{"formula": "Ir3Ti3GeSi2", "sg": "P3, no. 143", "case": "V_Si^{×} (next to 6 Ir and 3 Ti), 27-site supercell, all Δμ = 0 relative to the elemental phases", "xc": "vdW-DF-C09", "remark": "doubtful: it includes the strain energy of another functional's geometry", "formation enthalpy [eV]": 2.2}
{"formula": "AlN", "case": "(10-10) face, thickness t = 10.8 Å", "experiment": "AlN (P63mc): electron affinity = 1.9 eV", "xc": "HSE06", "electron affinity [eV]": 2.6}